Simulation summary

Formula	Symmetry	System	Theory	Remark	Result
bare Ta(110) slab	-	Si atom (in C6H14NSi; bonded to N, and to 4 Ta of the surface) of reacted SiH3(NiPr2) (split into C6H14NSi (on Ta) and 3 × H (on Ta)), adsorbed at an areal density of 0.81/nm²	r2SCAN on r2SCAN+rVV10 geometries	other products may be lower	Q_Bader of Si (ground state) 0.20 e; Bader charge of Si with the core hole (hole charge included) -0.22 e; Bader electrons gained by the adsorbate upon core-hole creation (overestimates the charge transfer) 1.28
pristine (0001) facet of β-phase Si₃N₄	-	Si atom (bonded to 3 C and N; Si-C 1.86 to 1.88 Å, Si-N 1.88 Å) of intact adsorbed SiMe3(NHSiMe3), adsorbed at an areal density of 0.67/nm²	r2SCAN on r2SCAN+rVV10 geometries	the surface is metastable, as it has a lower form; at best metastable, as a reacted form is lower	Q_Bader of Si (ground state) 2.81 e; Bader charge of Si with the core hole (hole charge included) 1.93 e; Bader electrons gained by the adsorbate upon core-hole creation (overestimates the charge transfer) 0.16
H-terminated Si₀.₅Ge₀.₅(100)-(2×1) (one H per dimer atom)	-	surface Si atom (bonded to H, 2 Si and Ge, and to B of the adsorbate; 0.2 Å below the adsorbate-free surface's top heavy atom) beside intact adsorbed BH3, adsorbed at an areal density of 0.82/nm²	r2SCAN on r2SCAN+rVV10 geometries	one random arrangement of the alloy	Q_Bader of Si (ground state) 0.58 e; Bader charge of Si with the core hole (hole charge included) -0.51 e
aminated m-HfO₂(001) surface with bridging NH₂ and bridging OH coverages of 3.8 and 3.8 nm⁻², respectively	-	Si atom (bonded to 4 F, and to O of the surface) of intact adsorbed SiF4, adsorbed at an areal density of 0.95/nm²	r2SCAN on r2SCAN+rVV10 geometries	the surface is metastable, as it has a lower form	Q_Bader of Si (ground state) 3.27 e; Bader charge of Si with the core hole (hole charge included) 3.51 e; Bader electrons gained by the adsorbate upon core-hole creation (overestimates the charge transfer) 0.32
dehydrated amorphous SiO₂ surface exposing strained silicon atoms and bearing 1.4 free OH groups per square nanometer	-	surface Si atom (bonded to 4 O, and to 2 N of the adsorbate; 1.2 Å below the adsorbate-free surface's top heavy atom) beside intact adsorbed Ta(NMe2)5, adsorbed at an areal density of 0.69/nm²	r2SCAN on r2SCAN+rVV10 geometries	one small patch, and a learned potential made the glass; the surface is metastable, as it has a lower form; at best metastable, as a reacted form is lower	Q_Bader of Si (ground state) 3.18 e; Bader charge of Si with the core hole (hole charge included) 3.06 e
bare Cu(111) slab	-	Si atom (bonded to 3 O and C) of intact adsorbed (3-aminopropyl)triethoxysilane, adsorbed at an areal density of 0.67/nm²	r2SCAN on r2SCAN+rVV10 geometries	the hole is probably overscreened in this small cell	Bader charge of Si with the core hole (hole charge included) 2.94 e; Bader electrons gained by the adsorbate upon core-hole creation (overestimates the charge transfer) 0.28
bare Cu₂O(111) surface	-	Si atom (in C8H21N2Si; bonded to H and 2 N, and to O of the surface) of reacted SiH2(NHtBu)2 (split into C8H21N2Si (on Cu and O) and OH (with O from the slab, with no bond to the surface)), adsorbed at an areal density of 0.81/nm²	r2SCAN on r2SCAN+rVV10 geometries	another termination may be more stable; the surface is metastable, as it has a lower form; includes a rearrangement of the slab; other products may be lower	Q_Bader of Si (ground state) 3.01 e; Bader charge of Si with the core hole (hole charge included) 2.79 e; Bader electrons gained by the adsorbate upon core-hole creation (overestimates the charge transfer) 0.35
4H-SiC	P63mc	O on C's site next to interstitial H, 4H polytype, charge -1, on the C site with 4 Si at 1.89 Å	DFT (r2SCAN)	-	QTAIM charge of a single Si atom 1.3 Å away from the defect centre 2.84 e; QTAIM charge of a single Si atom 1.8 Å away from the defect centre 2.22 e; QTAIM charge of a single C atom 2.3 Å away from the defect centre -2.74 e; QTAIM charge of a single Si atom 2.5 Å away from the defect centre 2.87 e; QTAIM charge of a single Si atom 2.6 Å away from the defect centre 1.96 e; mean Bader charge per atom for 2 C atoms lying 2.6 Å from the defect center -2.67 e